First-principles data

free-standing (100) slab of polar orthorhombic (Pca21) HfO2 with 2 cation layers, polar axis c, with 2 H2O taken up on each face per 25 Å² cell by HSE06 on r²SCAN+rVV10 geometries (remark: not checked against measurements; sensitive to the arrangement of H; the k-mesh can miss a band edge) => ionization energy averaged over both surfaces 7.09 eV, average electron affinity (EA) of the top and bottom surfaces 0.89 eV, theoretical E_gap (counting any surface states) 6.20 eV
freestanding ZrO2 membrane with (112) faces and 16 cation layers, derived from the tetragonal P42/nmc polymorph, indexed on a 3.6 × 3.6 × 5.2 Å cell, bare by one-shot HSE06 on r²SCAN+rVV10 orbitals and geometries (remark: this method missed its lab check; the k-mesh can miss a band edge) => ionization energy from the bulk VBM averaged over both surfaces 7.78 eV